Computed values

niobium diarsenide in I4/mmm by vdW-DF => formation energy from the elements -0.15 eV per atom
tin sulfide Sn6S in P-31c by r2SCAN+rVV10 => formation energy from the elements 0.03 eV per atom
yttrium scandium aluminum nitride YSc2Al2N5 in R3m by RPBE => electron band mass 0.33 mₑ
InGa2AlS6 in R3 by GGA-PBE => formation energy from the elements -0.67 eV per atom
FePSe3 in R-3, -1.5% biaxial strain in the (0001) plane by GGA-PBEsol (remark: doubtful) => electronic density of states near the Fermi level (within about 0.2 eV) 0.512 states/eV per atom
germania in C222_1 by r²SCAN => calculated band gap 4.25 eV; vs experiment: GeO2 (rutile, P42/mnm): optical gap = 5.35 eV (direct-allowed transition)
ordered Mg0.25Cd0.75Te in P3m1, uniaxially strained by +1% along [11-20] by PBE+D3 => mean atomic volume 34.2 Å^3/atom
Hf1 Se2 Sn1 Te2, 2D sheet by r²SCAN (remark: doubtful) => work function φ 5.62 eV
Ba1 Hf1 O2 S1 in P4/mmm by r²SCAN => mass density 7.029 g/cm3, mean nearest-neighbour (NN) spacing 2.366 Å, a-axis length 4.216 Å, unit cell dimension c 5.050 Å, average of the 12 shortest interatomic distances from the Ba site 3.186 Å
Ag1 B1 P2 S6, 2D sheet, +1.5% in-plane biaxial strain by GGA-PBE => lowest optical phonon frequency at Γ (imaginary shown as negative) 33.75 cm^-1
ordered Ca0.5Sr0.5FI in R-3m by PET-MAD-S 1.6+D3(BJ) (machine-learned potential) (remark: without LO-TO splitting) => ω_max(Γ) 268 cm^-1
ordered Hf0.25Zr0.5Ti0.25Si in Pm, -2% (001) biaxial strain by PET-OMAD-S (machine-learned potential) => strain energy Es 12.97 meV atom⁻¹, average in-plane stress (σxx + σyy)/2 (tensile > 0) -6.497 GPa
cesium germanium trichloride in R3m by GGA-PBEsol => K0 14 GPa
rutile molybdenum dioxide in P4_2/mnm by HSEsol => total magnetic moment per atom 0.67 μB per atom
potassium iron telluride KFeTe2 in C2/c, -1.5% (010) biaxial strain by GGA-PBE => mean atomic volume 33.2 Å^3/atom
As1 Cl1 Li6 O5 in F-43m, +2.25% (001) biaxial strain by rSCAN => strain energy Es 3.554 meV atom⁻¹, average in-plane stress (σxx + σyy)/2 (tensile > 0) 2.200 GPa
copper nickel antimonide Cu2NiSb in Fm-3m by optB88-vdW => formation energy from the elements 0.17 eV per atom
SnGe3 in R3m, -1% uniaxial strain along [11-20] by GGA-PBEsol => mean atomic volume 25.6 Å^3/atom
rock salt hafnium mononitride in Fm-3m by LDA => C44 130.8 GPa, Poisson's ratio (Voigt–Reuss–Hill average) 0.256, polycrystalline P-wave velocity 6.199 km/s, polycrystalline transverse sound velocity 3.553 km/s, θD from the mean sound velocity 526.5 K; vs experiment: C44 = 150 GPa (rock salt), Poisson's ratio = 0.25 (cubic), Debye temperature = 421 K (B1, calorimetric, computed per mole of metal atoms, not per mole of all atoms, low-temperature specific heat)
Al6 N1 P3 Sb2 in P3m1, 6 GPa by SCAN => electronic density of states near the Fermi level (within about 0.4 eV) 0.099 states/eV per atom
C2 Pb1 Si1 in P3m1 by GW (G0W0@PBEsol) => calculated Eg^dir 1.379 eV
ordered Ta0.25Nb0.75Si0.75Ge0.25 in Pm, uniaxially strained by +2.4% along [001] by r²SCAN => distance from Ta to its farthest first-shell neighbor 2.805 Å, mean strain normal to the load axis -1.007 %
Bi1 Sb1 Sn1 Te4, 2D sheet by r²SCAN (remark: doubtful) => electron affinity (EA) 4.28 eV
Ag1 Br1 Cl1 Na1 in R3m by GGA-PBE => mean atomic volume 24.9 Å^3/atom
Hf2Ti2CN3 in Pmm2, +3% biaxial strain in the (010) plane by GGA-PBE => electronic density of states near the Fermi level (within about 0.2 eV) 0.365 states/eV per atom, strain energy Es 30.94 meV atom⁻¹, average in-plane stress (σxx + σyy)/2 (tensile > 0) 14.29 GPa
ordered Ge0.5Si0.5O2 in C222_1, -0.5% (010) biaxial strain by HSE06+D3(BJ) => calculated Eg^dir 6.307 eV
γ′-TiCo3 by PET-OMat-S (machine-learned potential) (remark: without LO-TO splitting) => ω_max(Γ) 289 cm^-1
TaMoS3Se in P3m1, -2% biaxial strain in the (0001) plane by PBE+D3(BJ) => out-of-plane strain normal to (0001) 0.585 %
SnCuO2 in P4/nmm by PBE+D3(BJ) => formation energy from the elements -0.87 eV per atom
Ni3SeO6 in R3, +1% biaxial strain in the (10-10) plane by r²SCAN (remark: not the ground state) => total magnetic moment per atom 0.60 μB per atom
Br1 Ge1 I2 Tl1 in Cm by PBEsol0 => calculated band gap 1.92 eV
F2 O5 Pb3 Tl2 in I4/mmm by GGA-PBEsol (remark: without LO-TO splitting) => ω_max(Γ) 580 cm^-1